DFT results

r2SCAN run on TaV2Al4 (space group I4/mmm) finished: volume-specific absorption cross-section σ_abs/V of a small sphere in H₂O (400–700 nm) = 11 μm²/μm³, volume-specific absorption cross-section σ_abs/V of a small sphere in H₂O (700–1350 nm) = 4.0 μm²/μm³
r2SCAN run on YIr₂Ga₃ (space group Cmcm, #63) finished: resistivity–mean free path product along the worst axis = 19.6 ×10⁻¹⁶ Ω m²
r2SCAN+rVV10 run on Rb₃PaU₂S₆ (space group C2/m, #12) finished: U 5f orbital occupancy per atom = 3.0, band center ε_5f − EF of occupied U states = -1.02 eV, S 3p orbital occupancy per atom = 4.7, band center ε_3p − EF of occupied S states = -4.22 eV
r2SCAN run on Ac₂PaPuN₆ (space group P2₁/c, #14) finished: magnitude of the Pu spin magnetic moment with spin-orbit coupling = 1.24 μ_B
r2SCAN+U run on SrFeF5 (space group Immm) finished: mean-field ordering temperature = 198 K, TCW = -204 K, magnon band width = 20 meV, maximum magnon velocity v_max = 12 km s⁻¹
r2SCAN run on BaAu₄Sn₆ (space group P6̄m2, #187) finished: interband ε2 at 0.5 eV = 170, interband ε2 at 0.75 eV = 118, interband ε2 at 1 eV = 71, interband ε2 at 1.25 eV = 40, interband ε2 at 1.5 eV = 32, interband ε2 at 2 eV = 26
r2SCAN+U run on Ba8FeNb6O24 (space group C2/m) finished: O 2p orbital occupancy per atom = 5.0, oxygen 2p band centre (filled states only, valence band top at zero) = -3.54 eV
r2SCAN run on NaIr₄S₈ (space group Cm, #8) finished: electric field gradient (EFG) Vzz at sodium nuclei = -1.39 ×10²¹ V/m², Na quadrupolar asymmetry parameter ηQ = 0.22, Na NQCC (absolute value) = 3.50 MHz, highest nuclear quadrupole resonance frequency of sodium = 1.77 MHz
r2SCAN run on Ca₃GaSn₁₂ (space group P4/mmm, #123) finished: optical reflectivity R at 450 nm = 80 %, optical reflectivity R at 550 nm = 83 %, optical reflectivity R at 633 nm = 84 %, optical reflectivity R at 650 nm = 84 %
r2SCAN run on Nb₄WGe₃ (space group I4/mcm, #140) finished: interband ε2 at 3 eV = 18, interband ε2 at 5 eV = 13
r2SCAN run on Ba5Ga6H2 (space group P-3c1) finished: m* of holes parallel to the (001) plane = 0.63 m_0, effective mass of holes in the c direction = 0.93 m_0
HSE06 run on C12H26N8O10Pt (space group P-1) finished: theoretical lowest direct bandgap = 4.31 eV, theoretical band-gap energy (incl. SOC) = 4.19 eV, theoretical minimum vertical band gap in the presence of SOC = 4.25 eV
r2SCAN+rVV10 run on ErSCl (space group Pmmn, #59) (remark: 4f levels left out) finished: energy above the convex hull = 0.0 meV per atom, volumetric mass density = 5.05 g/cm3
r2SCAN+rVV10 shifted to the HSE06 gap run on Cs2ZnSiSe4 (space group Fddd) finished: long-wavelength index of refraction = 2.08, high-frequency dielectric constant = 4.33, refractive index at 589 nm = 2.16, birefringence in the long-wavelength limit = 0.114, double refraction for 589 nm light = 0.126, Abbe number (νd) = 19
r2SCAN+rVV10 run on C₄H₁₂FeN₁₀S₄ (space group P1̄, #2) finished: electron effective mass = 1.90 m_0
r2SCAN+rVV10 run on Ra₄AsBr₄ (space group C2/m, #12) finished: ε′(633 nm) = 3.0, imaginary relative permittivity (2nk) at 633 nm = 0.61